Calculated properties

## nickel monoaluminide, (110)-oriented film, thickness: approx. 14 Å
DFT-LDA results
density of states within about 0.2 eV of the Fermi level: 0.492 states/eV per atom

## tungsten ditelluride, Se_{Te} in a sheet, 1 out of 24
SevenNet-l3i5 (machine-learned potential) results
substitution energy: -0.95 eV

## HfV3Si4Ge4 (C222)
LAK results
remark: doubtful: it includes the strain energy of another functional's geometry
energy of mixing from VSiGe and HfSiGe in the F222 structure: 39.98 meV/atom

## geikielite (magnesium titanate)
GGA-PBEsol results
mean electronic relative permittivity: 4.743
long-wavelength refractive index (mean over directions): 2.178
birefringence (extraordinary less ordinary index): -0.301
measured: refractive index = 2.19 (geikielite (hexagonal), mean index)

## GeBrI (P3m1, #156), two-dimensional (2D) nanosheet, 3-layer-thick film
HSE06@PBE results
remark: doubtful
electron affinity: 3.33 eV

## Na4Br3Cl (Pm-3m), Te substituting for Br, 16.7% Te
GGA-PBE results
lattice constant a: 6.041 Å
mean distance from the doped site to its 6 nearest neighbours: 3.104 Å
change in volume per atom: 3.803 %

## Ge2TiSiN4O2 (P1)
SevenNet-l3i5 (machine-learned potential) results
bulk modulus: 87 GPa

## TaW (P2/m, #10), (010) surface plane, film 15.9 angstroms in thickness
r²SCAN results
density of states within about 0.2 eV of the Fermi level: 0.813 states/eV per atom

## antifluorite lithium sulfide (Fm-3m, #225), (110) surface plane, film 10.1 angstroms in thickness
GGA-PBE results
surface energy: 0.51 J/m²

## HfTiVN3 (Imm2), (010) surface, 8.7 Å film
GGA-PBE results
calculated band gap: 0.00 eV

## RbKSe3 (P1, #1), As_{Se} (site 2 of 4), 1 out of 18
PBE+D3 results
remark: doubtful
net spin moment of the cell: 0.000 μB
largest spin moment on one atom: 0.000 μB

## Ge2Si5C (I-4, #82), (100) surface plane, film 13.2 angstroms in thickness
SCAN results
calculated band gap: 0.54 eV

## TaNbW2Se8 (Pmm2, #25), Bi_{Se} (site 3 of 4), 1 out of 16
r2SCAN+rVV10 results
density of states within about 0.4 eV of the Fermi level: 0.283 states/eV per atom

## W3S3TeSe2 (Cm)
r2SCAN+D3(BJ) results
lattice constant a: 5.663 Å
lattice constant b: 9.807 Å
lattice constant c: 6.763 Å
density: 8.585 g/cm³
mean distance to the nearest neighbour: 2.472 Å
β of the conventional cell: 106.0 °

## ZrTi2N3 (P-3m1, #164), (10-10) surface plane, film 5.4 angstroms in thickness
rev-vdW-DF2 results
density of states within about 0.2 eV of the Fermi level: 0.526 states/eV per atom

## GaInAsSb (R3m, #160), (11-20) surface plane, film 8.8 angstroms in thickness
revPBE results
ionization energy: 4.67 eV

## TiSnS4 (Imma, #74), (110) surface plane, film 10.2 angstroms in thickness
GGA-PBEsol results
remark: doubtful: it includes the strain energy of another functional's geometry
surface energy: 0.33 J/m²

## Si2GeC (P1, #1)
GGA-PBEsol results
density of states within about 0.4 eV of the Fermi level: 0.096 states/eV per atom

## zinc oxide, (10-10) surface plane, film 5.7 angstroms in thickness
HSE06@PBE results
calculated band gap: 2.96 eV
measured: bulk ZnO (P63mc): band gap = 3.2 eV (bulk)

## Lu2TaNbO8 (P2), neutral Cu interstitial, 24-atom cell, from the pure elements
LAK results
remark: doubtful: it includes the strain energy of another functional's geometry
formation energy: 4.21 eV

## Fe2STe (P21/m, #11), two-dimensional (2D) nanosheet, 1 layer thick
WC results
remark: doubtful
density of states within about 0.2 eV of the Fermi level: 0.633 states/eV per atom
spin polarisation near the Fermi level: 34.37 %
largest spin moment on one atom: 2.101 μB

## orthorhombic platinum silicide, (001) surface plane, film 9.0 angstroms in thickness
GGA-PBEsol results
work function: 4.86 eV
measured: PtSi (Pnma): work function = 5.4 eV (approximate mid-value of reported values)

## beta-copper(I) iodide (P63mc, #186), Zn_{Cu}, 1 out of 18
LAK results
largest spin moment on one atom: 0.316 μB

## rock-salt tin antimonide (Fm-3m, #225), (001) surface plane, film 12.4 angstroms in thickness
GGA-PBE results
work function: 4.54 eV

## Bi2Sb4Se6Te3 (C2/m, #12), two-dimensional (2D) nanosheet, 1 layer thick
r²SCAN results
electron affinity: 4.62 eV

## Ga2SeS (R3m, #160), two-dimensional (2D) nanosheet, 2-layer-thick film
PBE+D3(BJ) results
remark: doubtful
electron affinity: 3.76 eV

## Sn2GeSiO8 (Cmmm, #65), Bi_{Sn}, 1 out of 4
revTPSS results
remark: doubtful
net spin moment of the cell: 0.040 μB
largest spin moment on one atom: 0.007 μB

## BiSb3Se3Te3 (Cm), neutral Sb vacancy (site 1 of 3), 30-atom cell, from the pure elements
PET-OMat-S+D3(BJ) (machine-learned potential) results
formation energy: 1.84 eV

## HgZn2SeTe2 (P3m1, #156), (11-20) surface plane, film 8.6 angstroms in thickness
PET-MAD-S 1.6 (machine-learned potential) results
surface energy: 0.22 J/m²

## K3ClI2 (C2/m, #12), neutral V_{Cl}, (11-20) biaxial strain ε = +2.4% (indexed on the ordered crystal's axes), 24 atoms per cell
r²SCAN results
net spin moment of the cell: 1 μB
largest spin moment on one atom: 0.015 μB

## SnGe (P63mc, #186)
GGA-PBEsol results
elastic constant C33: 116.7 GPa
elastic constant C44: 25.74 GPa
Poisson's ratio (Hill average): 0.250
longitudinal speed of sound in a polycrystal: 4.140 km/s
transverse speed of sound in a polycrystal: 2.389 km/s
elastic Debye temperature: 258.4 K

## La4S3OTe2 (C222, #21)
GGA-PBEsol results
mean distance from S to its 4 nearest neighbours: 2.730 Å